Formula, Case, Method, Result
gaseous Ir(MeCp)(CO)⁻, "doublet, anion of: carbonyl(methylcyclopentadienyl)iridium", ωB97X-D3(BJ), zero-point vibrational energy 3.226 eV
gaseous HfHF, name: fluorohydridohafnium, ωB97X-D3(BJ), zero-point vibrational energy 0.168 eV
gaseous CNMe, name: methyl isocyanide, ωB97X-D3(BJ), zero-point vibrational energy 1.241 eV; smallest harmonic wavenumber 278 cm-1; maximum harmonic wavenumber ν̃_max 3169 cm-1
gaseous Nb(NH2)4⁺, "singlet, cation of: tetraamidoniobium", ωB97X-D3(BJ), zero-point vibrational energy 2.743 eV